Computed values

AlBe2Zr2 (P4/mbm, No. 127) was studied in r²SCAN, where its mean Bader basin volume V_Bader of Zr equals 16.1 Å³, its mean Bader basin volume V_Bader of Be equals 12.0 Å³ and its mean Bader basin volume V_Bader of Al equals 20.8 Å³.

Al2TlKBr8 (R-3, No. 148) was studied in r2SCAN+rVV10, where its mean Bader basin volume V_Bader of K equals 22.9 Å³, its mean Bader basin volume V_Bader of Tl equals 34.9 Å³, its mean Bader basin volume V_Bader of Al equals 5.3 Å³ and its mean Bader basin volume V_Bader of Br equals 41.1 Å³.

Within r2SCAN+rVV10, ScTlSeS (R3m, No. 160) is found to have a mean Bader basin volume V_Bader of Tl of 28.5 Å³, a mean Bader basin volume V_Bader of Sc of 10.4 Å³, a mean Bader basin volume V_Bader of Se of 30.0 Å³ and a mean Bader basin volume V_Bader of S of 28.4 Å³.

NiTaAs (Pnma, No. 62) was studied in r²SCAN, where its mean Bader basin volume V_Bader of Ta equals 14.3 Å³, its mean Bader basin volume V_Bader of Ni equals 11.5 Å³ and its mean Bader basin volume V_Bader of As equals 16.3 Å³.

Within r²SCAN, GaY4SbN (Cmcm, No. 63) is found to have a mean Bader basin volume V_Bader of Y of 17.2 Å³, a mean Bader basin volume V_Bader of Ga of 40.6 Å³, a mean Bader basin volume V_Bader of Sb of 43.5 Å³ and a mean Bader basin volume V_Bader of N of 15.3 Å³.

Within r2SCAN+rVV10, C18H20 (P21/c, No. 14) is found to have a mean Bader basin volume V_Bader of C of 9.9 Å³ and a mean Bader basin volume V_Bader of H of 6.7 Å³.

Within r²SCAN, Y2DyK3O6 (C2/m, No. 12) is found to have a mean Bader basin volume V_Bader of K of 18.5 Å³, a mean Bader basin volume V_Bader of Dy of 13.8 Å³, a mean Bader basin volume V_Bader of Y of 12.7 Å³ and a mean Bader basin volume V_Bader of O of 16.2 Å³.

BaAs3F15 (P212121, No. 19) was studied in r²SCAN, where its mean Bader basin volume V_Bader of Ba equals 24.3 Å³, its mean Bader basin volume V_Bader of As equals 9.1 Å³ and its mean Bader basin volume V_Bader of F equals 15.2 Å³.

Within r²SCAN, Al2Ga2Mg (C2/c, No. 15) is found to have a mean Bader basin volume V_Bader of Mg of 6.6 Å³, a mean Bader basin volume V_Bader of Ga of 23.6 Å³ and a mean Bader basin volume V_Bader of Al of 17.5 Å³.

Within r2SCAN+rVV10, Nb2SiTe4 (P2/m, No. 10) is found to have a mean Bader basin volume V_Bader of Nb of 14.7 Å³, a mean Bader basin volume V_Bader of Si of 15.6 Å³ and a mean Bader basin volume V_Bader of Te of 34.0 Å³.

VPO4·H2O (C2/c, No. 15) was studied in r2SCAN+U, where its mean Bader basin volume V_Bader of V equals 8.1 Å³, its mean Bader basin volume V_Bader of H equals 1.5 Å³, its mean Bader basin volume V_Bader of P equals 2.7 Å³ and its mean Bader basin volume V_Bader of O equals 14.8 Å³.

Within r2SCAN+rVV10, rock-salt rubidium iodide (Fm-3m, No. 225) is found to have a mean Bader basin volume V_Bader of Rb of 30.8 Å³ and a mean Bader basin volume V_Bader of I of 64.5 Å³.

Within r²SCAN, Pd6GaSn2 (P-62m) is found to have a mean Bader basin volume V_Bader of Pd of 17.2 Å³, a mean Bader basin volume V_Bader of Ga of 11.0 Å³ and a mean Bader basin volume V_Bader of Sn of 16.2 Å³.

Within r²SCAN, InBi3O7 (C2221, No. 20) is found to have a mean Bader basin volume V_Bader of Bi of 16.7 Å³, a mean Bader basin volume V_Bader of In of 12.0 Å³ and a mean Bader basin volume V_Bader of O of 13.9 Å³.

Within r²SCAN, TaTiGeC (P-6m2, No. 187) is found to have a mean Bader basin volume V_Bader of Ti of 9.3 Å³, a mean Bader basin volume V_Bader of Ta of 13.1 Å³, a mean Bader basin volume V_Bader of Ge of 20.3 Å³ and a mean Bader basin volume V_Bader of C of 12.1 Å³.

InNi2Ho2 (P4/mbm, No. 127) was studied in r²SCAN, where its mean Bader basin volume V_Bader of Ho equals 16.4 Å³, its mean Bader basin volume V_Bader of Ni equals 18.9 Å³ and its mean Bader basin volume V_Bader of In equals 25.9 Å³.

Within r²SCAN, IrNi3La2Si4 (P4mm, No. 99) is found to have a mean Bader basin volume V_Bader of La of 19.6 Å³, a mean Bader basin volume V_Bader of Ni of 14.7 Å³, a mean Bader basin volume V_Bader of Ir of 23.8 Å³ and a mean Bader basin volume V_Bader of Si of 14.7 Å³.

Within r²SCAN, Y8P3SeS4 (R-3m, No. 166) is found to have a mean Bader basin volume V_Bader of Y of 15.3 Å³, a mean Bader basin volume V_Bader of P of 30.0 Å³, a mean Bader basin volume V_Bader of Se of 30.3 Å³ and a mean Bader basin volume V_Bader of S of 28.1 Å³.

Within r²SCAN, La4Cu2Au5 (P2/m) is found to have a mean Bader basin volume V_Bader of La of 22.2 Å³, a mean Bader basin volume V_Bader of Cu of 18.9 Å³ and a mean Bader basin volume V_Bader of Au of 28.0 Å³.

RuCaSb2 (P4/nmm, No. 129) was studied in r²SCAN, where its mean Bader basin volume V_Bader of Ca equals 14.3 Å³, its mean Bader basin volume V_Bader of Ru equals 20.5 Å³ and its mean Bader basin volume V_Bader of Sb equals 31.4 Å³.

GaIn3Na2Br6 (C2/m, No. 12) was studied in r2SCAN+rVV10, where its mean Bader basin volume V_Bader of Na equals 9.7 Å³, its mean Bader basin volume V_Bader of In equals 30.9 Å³, its mean Bader basin volume V_Bader of Ga equals 24.1 Å³ and its mean Bader basin volume V_Bader of Br equals 39.1 Å³.

Within r²SCAN, PdMnNb2 (P4/mmm, No. 123) is found to have a mean Bader basin volume V_Bader of Nb of 15.9 Å³, a mean Bader basin volume V_Bader of Mn of 14.6 Å³ and a mean Bader basin volume V_Bader of Pd of 18.2 Å³.

Cs2Li2ZrTe4 (C222) was studied in r2SCAN+rVV10, where its mean Bader basin volume V_Bader of Cs equals 40.9 Å³, its mean Bader basin volume V_Bader of Li equals 4.1 Å³, its mean Bader basin volume V_Bader of Zr equals 17.5 Å³ and its mean Bader basin volume V_Bader of Te equals 57.0 Å³.

Os4NdP12 skutterudite was studied in r²SCAN, where its mean Bader basin volume V_Bader of Nd equals 17.7 Å³, its mean Bader basin volume V_Bader of Os equals 16.5 Å³ and its mean Bader basin volume V_Bader of P equals 15.2 Å³.